First-principles data

rearranged fluorinated m-HfO₂(1̄11) with surface F, after 3.1 O/nm² are each replaced by 2 F (1.31 nm² surface cell) was studied in r2SCAN+rVV10 (remark: a rebuilt layer, which a real surface needn't reach), where its VBM of the upper half of the slab vs. vacuum equals -9.95 eV and its conduction band edge of the slab's upper half on the absolute (vacuum) scale equals -4.31 eV. a rearranged form of amorphous Al2O3 with F, after adsorbing 3.6 HF per nm² (1.11 nm² cell) was studied in HSE06//r2SCAN+rVV10 (remark: a rebuilt layer, which a real surface needn't reach; one patch of a glass that a learned potential made), where its VBM of the upper half of the slab vs. vacuum equals -9.23 eV and its conduction band edge of the slab's upper half on the absolute (vacuum) scale equals -2.89 eV. AlN(101̄0) slab, initially bare, with F surface coverage of 13.0 atoms per square nanometre (0.93 nm² surface cell) was studied in HSE06//r2SCAN+rVV10 (remark: a rebuilt layer, which a real surface needn't reach; not fully relaxed), where its VBM of the upper half of the slab vs. vacuum equals -6.61 eV and its conduction band edge of the slab's upper half on the absolute (vacuum) scale equals -3.59 eV. Within HSE06//r2SCAN+rVV10, OH-covered anatase TiO₂(001) with 4.7 nm⁻² on-top OH, after one-for-one Br-for-OH exchange of 0.8 OH nm⁻² (1.28 nm² surface cell) (remark: a rebuilt layer, which a real surface needn't reach) is found to have a VBM of the upper half of the slab vs. vacuum of -8.44 eV and a conduction band edge of the slab's upper half on the absolute (vacuum) scale of -5.11 eV. a reconstruction of the clean β-phase Si₃N₄ (0001) face, with 2.7 N removed per nm² and 3 Cl put in place of each (1.50 nm² surface cell) was studied in r2SCAN+rVV10 (remark: a rebuilt layer, which a real surface needn't reach), where its VBM of the upper half of the slab vs. vacuum equals -6.30 eV and its conduction band edge of the slab's upper half on the absolute (vacuum) scale equals -2.39 eV.